Calculated properties

| Crystal | Space group | Method | Calculated bandgap [eV] |
|---|---|---|---|
| As₂F₁₃Mn₂Rb₃ | C2/m, #12 | r²SCAN+U | 3.5 |
| Al₂ReW | P4mm, #99 | r2SCAN meta-GGA | 0.0 |